DFT results

When V_O near the interface of m-HfO₂ (001) over amorphous SiO₂ (m-HfO₂, 3.4 Å from interface 1, 3×Hf coordination) is calculated with HSE06 (remark: one site in one model), the net spin magnetic moment in charge state -1 is 1 Bohr magnetons, the R_min(Hf-Hf) across the vacancy (charge -1) is 3.27 Å and the Hirshfeld spin on the main spin-bearing atom, Hf, q = -1 is 0.30 Bohr magnetons.
We ran LDA on TiO₂ in the rutile structure with Al on 2 of the Ti sites and 1 O site left vacant in 16 formula units (lowest-energy configuration found, (100) film coherently strained to RuO₂, space group P1, ideal rutile axes) (remark: not checked against measurements; the rutile cell can't hold a distortion that may lower it) and found that its unit cell parameter a is 4.469 Å, its unit cell parameter b is 4.430 Å, its c lattice parameter is 3.077 Å, its volume per formula unit is 30.46 Å³ and its max. cell-angle deviation from 90° is 0.9 deg.
When an isolated pair of neutral C and Re atoms (lowest electronic state found, relative to the separate atoms) is calculated with scalar-relativistic PBE0 (remark: not checked against measurements; lacks spin-orbit coupling, which matters here), the two-body interaction energy at 1.4 Å separation is -2.630 eV and the two-body interaction energy at 1.5 Å separation is -4.691 eV.
We ran rev-vdW-DF2 on an adsorbed Mo monomer on the clean (001) surface of beta-Mo₂N (remark: the adatom is metastable, as it's lower once it enters or rearranges the surface) and found that its shortest adatom–Mo bond length at the global-minimum site is 2.51 Å, its z_ad − z_top(clean) at the lowest-energy site is 1.13 Å, its net Bader charge at the lowest-energy adsorption site is -0.09 e and its magnitude of the adatom's Hirshfeld magnetic moment (spin only) at the lowest-energy site is 0.00 Bohr magnetons.
We ran HSE06 (partly with r2SCAN force constants) + T-matrix and Boltzmann transport on Mg_Si in β-Si₃N₄ (charge q = 0, 2S = 2, n_def = 1×10²⁰ cm⁻³, direction-averaged) (remark: the same calculation in r2SCAN missed its lab check; leaves out scattering by the defect's spin or reorientation; this method makes the pure crystal's conductivity far too high; the force constants are rough) and found that its κ_lat at 300 K with the defects modeled as pure mass disorder is 202 W/m-K and its lattice thermal conductivity at 300 K with defect scattering from force-constant changes only is 70.5 W/m-K.
We ran ωB97M-V//r2SCAN+rVV10 on Si3H8 adsorbed on amorphous Si₂N₂O surface terminated with 1.7 NH₂, 3.4 OH and 3.4 NH groups per nm² (lateral cell area: 1.18 nm²) (remark: not checked against measurements; one patch of a glass that a learned potential made; the slab has a lower form) and found that its energy of molecular adsorption, with negative values meaning bound is -0.69 eV.
We ran DD-PBE0 on HSE06 geometries on the P_Si–Ga_Si center in α-quartz SiO₂ (charge -1, spin 1/2, about C1 symmetry, nucleus: Si with 4 O at 1.61 to 1.62 Å, 3.03 Å from the atom with the most spin) (remark: this charge is never the stable one; the isotropic part lacks core polarization) and found that its isotropic hyperfine constant a(²⁹Si) is 4.58 MHz and its ²⁹Si anisotropic HFCC A_aniso (A∥ = A_iso + 2A_aniso) is -1.14 MHz.
When a Ga atom (bonded to 4 O; 3.61 Å from the defect) at an O vacancy holding one H (charge +1; as H on metal; the missing O was bonded to 2 Ga and 2 Zn; nearest metals Ga at 1.7 Å, Zn at 2.5 Å, Zn at 2.7 Å, Zn at 3.4 Å and Ga at 3.6 Å) in gallium zinc oxide (amorphous, 1 Ga per 2 Zn) is calculated with LAK on r2SCAN geometries (remark: such values missed their lab check; a learned potential made the glass; includes a lasting rearrangement of the glass; the sign means little, as η is near 1), the gallium-71 quadrupolar coupling C_Q is 7.1 MHz.
We ran ωB97M-V//r2SCAN+rVV10 on the reaction C4H9S* → C4H8 + S* + H* at a full inhibitor layer of butanethiol (bound by BuSH + OH* → C4H9S* + H2O; 3.1 per nm²) on amorphous Ta₂O₅ surface bearing 4.7 OH groups per nm² (lateral cell area: 1.27 nm²) (remark: r2SCAN+rVV10 missed its lab check on layers' densities and losses; one patch of a glass that a learned potential made; the slab has a lower form) and found that its reaction barrier is 2.25 eV, its reaction energy to the adsorbed products is 1.44 eV, its reaction energy after desorption of the gaseous product is 1.97 eV and its byproduct desorption energy, E_des is 0.54 eV.
When the reaction aniline → aniline* (which only swaps a proton with the surface) on amorphous HfO2 with 6.7 OH per nm² (1.19 nm² cell, gas at 10 Pa) is calculated with transition-state theory on HSE06-D3(BJ)//r2SCAN+rVV10 (remark: r2SCAN+rVV10 missed its lab check on sticking probabilities; one patch of a glass that a learned potential made; other bonds change too; the product can fall back, so it assumes a further step that takes 1 s; the saddle may be that of another motion; the step only swaps a proton, and leaves the molecule whole; with estimated vibrations), the log10 of the site-normalized net reaction rate in s⁻¹ at 150 °C, with competing channels neglected is -0.2, the log10 of the site-normalized net reaction rate in s⁻¹ at 250 °C, with competing channels neglected is 0.1, the log10 of the site-normalized net reaction rate in s⁻¹ at 350 °C, with competing channels neglected is -2.0 and the log10 of the site-normalized net reaction rate in s⁻¹ at 450 °C, with competing channels neglected is -3.7.
We ran r2SCAN on a Ga atom (bonded to 4 O at 1.80 to 1.92 Å) in amorphous InGaZnO4 of low density (5.24 g/cm³) (defect-free, quenched sample 8) (remark: such values missed their lab check; a learned potential made the glass) and found that its gallium-71 quadrupolar coupling C_Q is -18.6 MHz and its EFG tensor asymmetry is 0.68.
We ran DD-PBE0 on chlorine interstitial defect in a-In-Ga-O, In/Ga = 1/1 (electron chemical potential at the CBM, ½Cl₂ as the reservoir) (remark: a learned potential made the glass; not checked against measurements) and found that its σ(E_f) over sites, q = -1 is 0.44 eV.
When Al(CH₃CH(CH₂)CH₃)2Br → Al(CH₃CH(CH₂)CH₃)Br + CH₃CH(CH₂)CH₃ (all species adsorbed, Al₃Sc(111), Al/Sc termination) is calculated with rev-vdW-DF2, the Al–C distance in the transition state, breaking bond is 2.77 Å, the ν‡ (magnitude of the imaginary frequency, fixed slab) is 108 1/cm, the Q_ads^TS (Bader, net) is -1.23 e and the ZPE correction to the forward barrier is -0.01 eV.
We ran LAK on substitutional Al at the Si site in an amorphous SiO₂ stack between W(110) electrodes with 1.8 extra O/nm² (in a-SiO₂, 3.0 Å from the outermost atomic plane of the electrode at interface 1, coordinated by 4 O, 8.8×10¹³ cm⁻²) (remark: one site in one model; includes another atom's leaving its site; includes a wider rearrangement of the stack; another form of the defect shifts it differently; only its sign was checked against measurements) and found that its ΔΦ_B,n (> 0 when the effective work function increases) is 0.38 eV.
When cubic zinc-blende GaN with 8.33% of the cations substituted by Sr and 8.33% by Ti (unstressed, disorder represented by a single Ga₄₀Sr₄Ti₄N₄₈ quasirandom cell) is calculated with LDA (remark: the same calculation in HSE06 missed its lab check), the computed E_g (counting any defect levels) is 1.43 eV.
We ran r2SCAN+rVV10 on r2SCAN geometries on cleavage fracture on a (111) plane decorated with Fe_Cu substitutional defects in Cu (Fm-3m) (1 Fe per 4 primitive in-plane unit cells (planar density 4.52 × 10¹⁴ cm⁻²), electrically neutral cell, fracture plane between layers initially 2.06 Å apart) (remark: the same calculation in r2SCAN missed its lab check) and found that its change in relaxed work of separation per Fe atom (bulk-to-surface segregation energy, negative if embrittling) is 0.10 eV and its relative change in relaxed cleavage energy compared with the pristine crystal is 1.9 %.